Simulation summary

the Ca$_{5}$Ti$_{4}$O$_{13}$ member of the Ruddlesden-Popper homologous series (Cmc21, zero stress, ideal RP cell axes, a ≤ b) was studied in LDA (remark: not checked against measurements; the cell is polar, so this may be a frozen ferroelectric's response), where its ionic polarization P$_{ion}$ (nominal charges) equals 7.0 μC/cm².

the 8-formula-unit perovskite CaTiO$_{3}$ cell containing 1 Bi and 1 Na in place of Ca atoms (lowest in energy of the configurations tested, no applied stress, space group Pm, referred to pseudocubic axes a ≤ b ≤ c) was studied in r²SCAN+rVV10 (remark: not checked against measurements; the perovskite cell's tilts and polarity may come from its cation order; the cell is polar, so this may be a frozen ferroelectric's response; includes local shifts around the defects), where its ionic polarization P$_{ion}$ (nominal charges) equals 12.2 μC/cm².

Within r²SCAN+rVV10, Y/P co-substituted anatase TiO$_{2}$ with 1 Y and 1 P on the Ti sublattice per 16 f.u. (most stable configuration found, fully relaxed, Pm symmetry, ideal anatase axes, a ≤ b) (remark: not checked against measurements; the cell is polar, so this may be a frozen ferroelectric's response; includes local shifts around the defects) is found to have an ionic polarization P$_{ion}$ (nominal charges) of 6.3 μC/cm².

Within r²SCAN+rVV10, the perovskite modification of KTaO$_{3}$ ((110) film at -2% biaxial strain, space group Cmmm, pseudocubic axes a ≤ b) (remark: not checked against measurements; functionals disagree on whether it's polar; the soft mode is very sensitive to the pseudopotentials) is found to have an ionic polarization P$_{ion}$ (nominal charges) of 0.0 μC/cm².

perovskite SrZrO$_{3}$ with 1 Sr replaced by Zn in a supercell of 8 formula units (stress-free, space group Pm, pseudocubic axes a ≤ b ≤ c) was studied in r²SCAN+rVV10 (remark: not checked against measurements; the cell is polar, so this may be a frozen ferroelectric's response; includes local shifts around the defects), where its ionic polarization P$_{ion}$ (nominal charges) equals 14.5 μC/cm².

(Pb + Ta)-doped rutile TiO$_{2}$ (16-f.u. cell, Ti sites substituted with 1 Pb and 2 Ta) (lowest-energy configuration found, relaxed to zero stress, space group P1, parent rutile axes with a ≤ b) was studied in r²SCAN+rVV10 (remark: not checked against measurements; the rutile cell can't hold a distortion that may lower it; the cell is polar, so this may be a frozen ferroelectric's response; undoped rutile TiO2 comes out much too soft; includes local shifts around the defects), where its ionic polarization P$_{ion}$ (nominal charges) equals 6.5 μC/cm².

Within PBEsol, perovskite-phase CaTiO$_{3}$ with Sr occupying 1 of the Ca sites and Hf occupying 1 of the Ti sites in 8 formula units (one SQS realization, zero-stress geometry, s.g. P1, a ≤ b ≤ c in pseudocubic notation) (remark: not checked against measurements; the perovskite cell's tilts and polarity may come from its cation order; the cell is polar, so this may be a frozen ferroelectric's response; includes local shifts around the defects) is found to have an ionic polarization P$_{ion}$ (nominal charges) of 11.2 μC/cm².

Al-doped BaTiO$_{3}$ perovskite with 1 Al on Ti sites and 1 interstitial hydrogen per 8 f.u. (most stable configuration found, fully relaxed, P1 symmetry, pseudocubic a ≤ b ≤ c) was studied in r²SCAN+rVV10 (remark: not checked against measurements; the cell is polar, so this may be a frozen ferroelectric's response; includes local shifts around the defects), where its ionic polarization P$_{ion}$ (nominal charges) equals 20.3 μC/cm².

rutile TiO2 with 1 Dy for Ti and 1 interstitial H in 16 formula units (lowest arrangement found, stress-free, space group P1, the ideal rutile cell's axes a ≤ b) was studied in PBEsol (remark: not checked against measurements; the rutile cell can't hold a distortion that may lower it; the cell is polar, so this may be a frozen ferroelectric's response; undoped rutile TiO2 comes out much too soft; includes local shifts around the defects), where its ionic polarization P$_{ion}$ (nominal charges) equals 10.1 μC/cm².

perovskite BaTiO3 with 1 La for Ba and 1 Ga for Ti in 8 formula units (one quasi-random cell, stress-free, space group R3m, pseudocubic axes a ≤ b ≤ c) was studied in r²SCAN+rVV10 (remark: not checked against measurements; the cell is polar, so this may be a frozen ferroelectric's response; includes local shifts around the defects), where its ionic polarization P$_{ion}$ (nominal charges) equals 16.4 μC/cm².

Within r²SCAN+rVV10, rutile TiO2 with 1 In for Ti and 1 Cl for O in 16 formula units (lowest arrangement found, stress-free, space group Cm, the ideal rutile cell's axes a ≤ b) (remark: not checked against measurements; the rutile cell can't hold a distortion that may lower it; the cell is polar, so this may be a frozen ferroelectric's response; undoped rutile TiO2 comes out much too soft; includes local shifts around the defects) is found to have an ionic polarization P$_{ion}$ (nominal charges) of 6.5 μC/cm².

Within PBEsol, perovskite SrTiO$_{3}$ with 2 Er substituting for Ti and 1 O vacancy per 8 formula units (most stable configuration found, fully relaxed, P1 symmetry, pseudocubic a ≤ b ≤ c) (remark: not checked against measurements; the cell is polar, so this may be a frozen ferroelectric's response; omits the quantum motion that keeps real SrTiO3 non-polar; includes local shifts around the defects) is found to have an ionic polarization P$_{ion}$ (nominal charges) of 13.8 μC/cm².

the 8-formula-unit perovskite CaTiO$_{3}$ cell containing 1 In and 1 Nb in place of Ti atoms (most stable configuration found, fully relaxed, P1 symmetry, pseudocubic a ≤ b ≤ c) was studied in LDA (remark: not checked against measurements; the cell is polar, so this may be a frozen ferroelectric's response; includes local shifts around the defects), where its ionic polarization P$_{ion}$ (nominal charges) equals 5.9 μC/cm².

perovskite PbTiO3 ((110) film at +2% biaxial strain, space group P1, pseudocubic axes a ≤ b) was studied in LDA (remark: not checked against measurements; the cell is polar, so this may be a frozen ferroelectric's response; one mode may be slightly unstable), where its ionic polarization P$_{ion}$ (nominal charges) equals 49.6 μC/cm².

Within r²SCAN+rVV10, anatase TiO2 with 2 Y for Ti and 1 O vacancy in 24 formula units (lowest arrangement found, stress-free, space group Pm, the ideal anatase cell's axes a ≤ b) (remark: not checked against measurements; the cell is polar, so this may be a frozen ferroelectric's response; includes local shifts around the defects) is found to have an ionic polarization P$_{ion}$ (nominal charges) of 1.8 μC/cm².

Within PBEsol, Ruddlesden-Popper Sr$_{4}$Ti$_{3}$O$_{10}$ with Sr-site Ca substitution (x = 1/2 per formula unit) (zero-stress equilibrium, P1 structure, high-symmetry RP parent axes a ≤ b) (remark: not checked against measurements; the cell is polar, so this may be a frozen ferroelectric's response; includes local shifts around the defects) is found to have an ionic polarization P$_{ion}$ (nominal charges) of 4.6 μC/cm².